Computed values

1. thermal ALD of Ir on Ir(111) using Ir(Me-amd)(CO)2 and Zn(C2H5)2, doses: 10 Pa for 2 s then 100 Pa for 10 s, with 5 s purges, Me-amd: N,N'-dimethylacetamidinate: a mean-field microkinetic model on optB88-vdW//rev-vdW-DF2 (worse than guessing on published processes) (remark: this model missed its lab check; the model has no sink for the precursor's carbon, so any that stays limits growth; no growth of Ir, with solid C favoured; that may be false, as this functional puts deposition too far uphill) net growth per cycle (GPC) of Ir at 100 °C 0.00 atoms/nm²